Computed values

Within PBE, the (112̄0) Cd₂HgS₂Se surface in P3m1, trigonal (6.4 Å thin film) is found to have a theoretical smallest direct gap of 1.324 eV.
the (112̄0) CuPt-ordered Ga₀.₅Al₀.₅As surface (12.1 Å thin film) was studied in HSE06@PBE, where its theoretical smallest direct gap equals 1.923 eV.
The (110) surface of InAl2N3 in Cmc21 (14.7 Å film) was studied in PBE0@PBE, where its theoretical smallest direct gap equals 3.575 eV.
A thin film exposing the (112̄0) face of ZnSe (~8 Å thick) was studied in LDA, where its theoretical smallest direct gap equals 2.180 eV.